formula	system	functional	remark	result
first transition state in the aqueous oxidation of the Si-H bond of SiH2(SiH3)-H (a cluster model of silicon) by HO2⁻	3 further explicit waters, etchant at 1 mol/L, multistep oxidation; at this point: Si-O forms	B3LYP-D4/C-PCM	-	Si–H(leaving group) distance 1.489 Å; abs(ν_imag) 65 cm^-1; silicon–oxygen separation along the forming bond 2.254 Å; ∠(forming bond, bond to LG) 76 deg
α-cristobalite SiO2(101) with 4.9 single silanols per nm²	etch step (*O)Si(CH3)3 + HF(g) + NH3(g) → *OH + NH3(g) + SiF(CH3)3(g) (HF breaking the last Si-O back bond, with NH3 as the proton's relay), 1.63 nm² cell	HSE06-D3(BJ)//r2SCAN+rVV10	r2SCAN+rVV10 missed its lab check on barriers; a higher saddle may lie on the way; a lower path may exist; other bonds change too; the saddle covers only a later part of the step	intrinsic activation barrier (referenced to the adsorbed reactants) 1.32 eV; barrier height relative to the separated reactants -0.21 eV; maximum energy increase from any state to any later state along the reaction path, counting desorption 1.58 eV
gas-phase dissociation ZrCl2(OMe)2 → ZrCl2(OMe) + OCH3	-	ωB97M-V//ωB97X-D3(BJ)	not checked against measurements	D_0 4.88 eV
pristine anatase TiO2(101)	reaction Ti(Me2amd)* + H(Me2amd)(g) → Ti(Me2amd)2* + H* (on O) (Me2amd = N,N'-dimethylacetamidinate) at a top Ti atom (originally bonded to 5 O), surface area of 1.55 nm² per cell	rev-vdW-DF2//r2SCAN+rVV10	not checked against measurements; a state may be metastable	reaction energy of the ligand uptake step -0.36 eV